Computed values

r²SCAN on HSE06 geometries run on diamond cubic Si, substitutional Pd atom, charge +1, spin 1/2, about C3v symmetry, nucleus: Si with 4 Si at 2.35 to 2.37 Å, 7.83 Å from the atom with the most spin, mean of 3 alike (remark: the isotropic part lacks core polarization) finished: isotropic hyperfine interaction with the ²⁹Si nucleus = -8.63 MHz, anisotropic part b of the silicon-29 hyperfine interaction (where A∥ = a + 2b) = -1.69 MHz